Simulation summary

According to DFT (LDA), KBaTa<sub>2</sub>O<sub>6</sub> (Fm-3m, No. 225) has a computed band gap of 0.00 eV.
At the DFT-HSE06 level, Zr<sub>2</sub>PdMn<sub>3</sub>Al<sub>2</sub> (P3m1, No. 156) ((10-10) biaxial strain, ε = +0.8%) shows a density of states within about 0.2 eV of the Fermi level of 0.260 states/eV per atom, a spin polarisation near the Fermi level of -7.38 % and a largest spin moment on one atom of 4.106 μB.
According to r²SCAN0, C<sub>2</sub>I<sub>4</sub>O<sub>2</sub>Pt<sub>2</sub> (C2/c, No. 15) (at 4 GPa) has a computed band gap of 3.13 eV.
At the DFT-HSE06 level, AlInTa<sub>2</sub>O<sub>8</sub> (Cm, No. 8) (lattice fixed to that of InFeTa<sub>2</sub>O<sub>8</sub>) shows a computed band gap of 5.50 eV.
At the rev-vdW-DF2 level, VZr2S3Se3 (R3) shows a reflectance at 589 nm of 34.79 %, a refractive index at 589 nm of 2.725, an extinction coefficient at 589 nm of 1.685, a refractive index at 193 nm of 1.530 and an extinction coefficient at 193 nm of 1.737.
According to DFT (LDA), MnRhNiIn (Pmmm, No. 47) has a lowest optical phonon at the zone centre (negative if imaginary) of 116.8 cm⁻¹.
At the LDA (VWN) level, δ-MoN (P63mc) shows a density of states within about 0.4 eV of the Fermi level of 0.395 states/eV per atom.
At the DFT-PBEsol level, TiZnGa (P6<sub>3</sub>/mmc, No. 194) shows a density of states within about 0.2 eV of the Fermi level of 0.469 states/eV per atom, a shear modulus (Hill average) of 87.25 GPa, a Young's modulus (Hill average) of 212.3 GPa, an elastic constant C11 of 248.6 GPa, an elastic constant C12 of 80.79 GPa and an elastic constant C13 of 67.03 GPa.
At the HSEsol level, TaNbNi (Fmmm, No. 69) shows a computed band gap of 0.00 eV.
At the PET-OMat-S (machine-learned potential) level, Ag<sub>2</sub>Al<sub>5</sub> (C2/m, No. 12) shows a lowest optical phonon at the zone centre (negative if imaginary) of 43.87 cm⁻¹.
According to DFT-r2SCAN, Sn3GeSe4 (R3m) (+0.5% uniaxial strain along [0001]) has a volume of 27.1 Å³/atom.
According to rVV10, C<sub>14</sub>H<sub>10</sub>In<sub>2</sub>Cl<sub>4</sub>O<sub>4</sub> (P-1, No. 2) (lattice fixed to that of C<sub>14</sub>H<sub>10</sub>Al<sub>2</sub>Cl<sub>4</sub>O<sub>4</sub>) (remark: without LO-TO splitting) has a highest zone-center phonon of 3136 cm-1.
According to PET-OMat-S (machine-learned potential), Pd<sub>4</sub>CuIn<sub>5</sub> (P3m1, No. 156) (remark: without LO-TO splitting) has a highest zone-center phonon of 200 cm-1.
At the HISS level, Ta<sub>4</sub>Mn (I4/m, No. 87) (remark: without LO-TO splitting) shows a highest zone-center phonon of 275 cm-1.
According to DFT-r2SCAN, PtLi<sub>7</sub> (Fm-3m, No. 225) ((001) biaxial strain, ε = +3%) (remark: doubtful) has a mean distance to the nearest neighbour of 2.768 Å and a shortest distance from Li to its first shell of neighbours of 2.768 Å.
According to MACE-MPA-0 (machine-learned potential), Tl2MnSiTe4 (I-42m) has a shear modulus (Hill average) of 10.48 GPa, a Young's modulus (Hill average) of 27.47 GPa, a Poisson's ratio (Hill average) of 0.311, a longitudinal speed of sound in a polycrystal of 2.455 km/s, a transverse speed of sound in a polycrystal of 1.286 km/s and an elastic Debye temperature of 133.7 K.
According to PET-MAD-S 1.6 (machine-learned potential), V<sub>2</sub>Rh<sub>3</sub> (Immm, No. 71) has a formation energy of -0.38 eV/atom.
According to DFT-r2SCAN, V<sub>4</sub>CdO<sub>10</sub> (Amm2, No. 38) (uniaxial strain ∥ [001]: +0.75%) has a volume of 14.8 Å³/atom.
According to PET-OMat-S (machine-learned potential), Hg<sub>3</sub>CdSe<sub>2</sub>Te<sub>2</sub> (R3m, No. 160) has a lowest optical phonon at the zone centre (negative if imaginary) of 18.48 cm⁻¹.
At the DFT-PBEsol level, CaTiBr5 (C2/c) shows a formation energy of -1.62 eV/atom.
According to DFT-r2SCAN, CaZnSSe (P6<sub>3</sub>mc, No. 186) has a hole mass (harmonic mean over directions) of 0.499 m_e.
At the B1WC level, La<sub>6</sub>MoO<sub>12</sub> (R-3, No. 148) shows a computed band gap of 3.91 eV.
According to HSE06+D3(BJ), W2N3 (P63/mmc) has a volume of 10.7 Å³/atom.
According to DFT-HSE06, NiRu (Pm-3m) has a computed band gap of 0.00 eV.
According to optB86b-vdW, C6H14N2O10 (P-1) (remark: doubtful) has a hole mass (harmonic mean over directions) of 2.929 m_e.
According to r²SCAN+D3(BJ), laitakarite (Bi<sub>4</sub>Se<sub>3</sub>) (R-3m, No. 166) (uniaxial strain ∥ [0001]: +2.4%) has a mean transverse strain of -0.526 %.
According to DFT-PBEsol, MoRh<sub>2</sub>Pt (Pmm2, No. 25) (uniaxial strain ∥ [010]: +0.75%) has a volume of 14.3 Å³/atom.
At the DFT-r2SCAN level, CaMgV4O10 (Amm2) shows a largest spin moment on one atom of 0.786 μB.
At the DFT-r2SCAN level, Si<sub>3</sub>Sb<sub>4</sub> (P-43m, No. 215) shows a density of 4.817 g/cm³, a mean distance to the nearest neighbour of 2.631 Å, a lattice constant a of 5.818 Å and a mean distance from the Sb site to its 3 nearest neighbours of 2.631 Å.
At the DD-RSH-CAM level, Ba<sub>3</sub>ZrTi<sub>2</sub>O<sub>9</sub> (Amm2, No. 38) (at 12 GPa) shows a computed band gap of 4.65 eV.
According to r²SCAN+D3(BJ), rhombohedral Sb (R-3m) (+4.5% shear strain between [11-20] and [0001]) has an energy relative to the unstrained cell of 6.945 meV/atom and a shear stress of 1.688 GPa.
According to DFT-r2SCAN, gallium antimonide (GaSb) (Pa-3, No. 205) has a lattice constant a of 7.513 Å, a density of 5.997 g/cm³, a mean distance to the nearest neighbour of 2.630 Å, a shortest distance from Ga to its first shell of neighbours of 2.630 Å and a longest distance from Ga to its first shell of neighbours of 2.709 Å. In experiments on GaSb (zincblende, F-43m), the density is 5.614 g/cm³.